DFT results

monoclinic Hf1 Mo1 Se10 Sn3 (Cm, no. 8) / rev-vdW-DF2 / heat of formation -0.50 eV atom⁻¹
monoclinic Cd2 S1 Se4 Te1 Zn4 (Cm, no. 8) / PET-OMat-S (machine-learned potential) / heat of formation -0.63 eV atom⁻¹
tetragonal Hg1 N2 V12 Zn3 (I4mm, no. 107) / SevenNet-0 (machine-learned potential) / heat of formation -0.29 eV atom⁻¹
cubic Co4 Hf3 Ni4 Zn4 Zr1 (P-43m, no. 215) / MS-B86bl (remark: doubtful: it includes the strain energy of another functional's geometry) / heat of formation -0.34 eV atom⁻¹
orthorhombic O1 Sn1 (P2_12_12_1, no. 19) / DFT-PBEsol / heat of formation -1.26 eV atom⁻¹ [experimental value: O1 Sn1 (tetragonal, P4/nmm): formation enthalpy -286 kJ/mol]
monoclinic Ge1 Si13 (Cm, no. 8) / PET-OMat-S (machine-learned potential) / heat of formation 0.00 eV atom⁻¹
Au5Ga2Pb2 (C2/m) / DFT-PBEsol / heat of formation -0.12 eV atom⁻¹
Na2LiSc6Nb3N12 (Fmm2) / DFT-HSE06 / heat of formation -1.45 eV atom⁻¹